Calculated properties

Crystal & Space group & System & Functional & Remark & Result \\
\hline
ZrRuSi & Cc & neutral Ru on the Si site (next to 6 Ru and 3 Zr), 36-atom supercell & hybrid DFT (HSE06) & doubtful: the average over energy may be far from the value at the Fermi level itself, and can even change the other way & density of states within about 0.4 eV of the Fermi level 0.291 states/eV per atom \\
Ca$_3$Mg$_2$Ag & P4/mmm & neutral Mg on the Ag site, 24-atom supercell & LAK & - & density of states within about 0.4 eV of the Fermi level 0.724 states/eV per atom \\
ordered Ta$_{0.625}$Nb$_{0.375}$W & Cmm2 & - & DFT (PBEsol) & - & density of states within about 0.4 eV of the Fermi level 0.757 states/eV per atom; shear modulus (Hill average) 84.67 GPa; Young's modulus (Hill average) 229.1 GPa; Poisson's ratio (Hill average) 0.353 \\
HfZrTaS$_6$ & P312 & - & HISS & - & density of states within about 0.4 eV of the Fermi level 0.330 states/eV per atom \\
TaW4Mo3 & Pmmm & - & LAK & - & density of states within about 0.4 eV of the Fermi level 0.389 states/eV per atom \\
Pt$_2$Co$_3$Rh$_5$Ni$_6$ & Fmm2 & - & DFT (PBEsol) & - & density of states within about 0.4 eV of the Fermi level 1.482 states/eV per atom; spin polarisation near the Fermi level -20.25 %; largest spin moment on one atom 1.906 μB; energy of mixing from PtCo4Ni3 and PtRh4Ni3 in the Pmm2 structure 15.72 meV/atom \\
Rh$_4$Ni & I4/mmm & - & AM05 & - & density of states within about 0.4 eV of the Fermi level 1.564 states/eV per atom \\
MAX-phase V$_2$GaC & - & Br atom occupying a C lattice site, 1 out of 8 & DFT (r2SCAN) & - & density of states within about 0.4 eV of the Fermi level 0.631 states/eV per atom \\
Hf$_4$FeGa & P4/mcc & Pb atom occupying a Ga lattice site, 1 out of 4 & hybrid DFT (HSE06) & - & density of states within about 0.4 eV of the Fermi level 0.626 states/eV per atom \\
A15 triniobium germanide & - & Al atom occupying a Nb lattice site, 1 out of 24 & hybrid DFT (HSE06) & doubtful: the average over energy may be far from the value at the Fermi level itself, and can even change the other way & density of states within about 0.4 eV of the Fermi level 0.688 states/eV per atom \\
Zr$_6$ON & P312 & - & WC & - & density of states within about 0.4 eV of the Fermi level 0.737 states/eV per atom \\
calcium disilicide & I4$_1$/amd & Ba atom occupying a Ca lattice site, 1 out of 10 & DFT (PBEsol) & - & density of states within about 0.4 eV of the Fermi level 0.285 states/eV per atom \\
VPt3S8 & P-3m1 & Nb substituting for Pt (site 1 of 2), 1 in 9 & DFT (r2SCAN) & - & density of states within about 0.4 eV of the Fermi level 0.327 states/eV per atom; largest spin moment on one atom 1.336 μB \\
Cu$_2$Al$_5$ & R-3m & Sn atom occupying an Al lattice site (next to 12 Al), 1 out of 35 & OFR2 & - & density of states within about 0.4 eV of the Fermi level 0.351 states/eV per atom \\
V$_2$TiMoS$_8$ & Pmm2 & Cd atom occupying a vanadium lattice site (site 2 of 2), 1 out of 4 & HSE06+D3(BJ) & - & density of states within about 0.4 eV of the Fermi level 0.182 states/eV per atom; spin polarisation near the Fermi level 49.57 %; net spin moment of the cell 5.543 μB; largest spin moment on one atom 1.045 μB \\
MgYPd5P2 & P4/mmm & - & DFT (r2SCAN) & - & density of states within about 0.4 eV of the Fermi level 0.248 states/eV per atom \\